Calculated properties

Within r2SCAN, Ag2 Mg1 (Cmcm) (remark: doubtful: it includes the strain energy of another functional's geometry) is found to have a formation energy of -0.1 eV/atom.